Ba3Ca4Ag4 (Immm, orthorhombic) by r²SCAN → nearest neighbours (Ca–Ag) 3.14 Å, nearest neighbours (Ba–Ag) 3.52 Å
NbMnCoIr (Pmmm, orthorhombic) by r²SCAN → unscreened plasma energy of free electrons 4.60 eV, least unscreened plasma energy over polarisations 3.89 eV, lowest plasmon 14.98 eV, sunlight absorbed by an opaque piece 44 %, daylight through a 10 nm film 17 %, width of hyperbolic range 0.00 eV
HfFeCo (Imma) by r²SCAN → interband ε2 (3 eV) 17, interband ε2 (5 eV) 7.5
Ca2Pd4AuSb3 (P-4m2, tetragonal) by r²SCAN → interband ε2 (0.5 eV) 54, interband ε2 (0.75 eV) 31, interband ε2 (1 eV) 25, interband ε2 (1.25 eV) 18, interband ε2 (1.5 eV) 18, interband ε2 (2 eV) 9.2
Ca2Pt4Zn3Al (P-4m2, tetragonal) by r²SCAN → interband ε2 (0.5 eV) 58, interband ε2 (0.75 eV) 48, interband ε2 (1 eV) 43, interband ε2 (1.25 eV) 32, interband ε2 (1.5 eV) 29, interband ε2 (2 eV) 18
Tl2PbZrS4 (C2/c, monoclinic) by r2SCAN+rVV10 → shear modulus 25.5 GPa, Young's modulus 65.2 GPa, Poisson ratio 0.28, density 6.83 g/cm³, hydrostatic bulk modulus 48.4 GPa, universal anisotropy index 1.1
Lu4Ru7Ge6 (Im-3m, cubic) by r²SCAN → bulk modulus 165 GPa
lead titanate (P21/m, monoclinic) by r2SCAN+rVV10 → gap slope with pressure -38.6 meV/GPa, calculated gap slope with log volume 1.51 eV, calculated least direct gap slope with log volume 1.33 eV, hydrostatic bulk modulus 39.2 GPa; vs experiment: PbTiO3 (P4mm): bulk modulus 81.56 GPa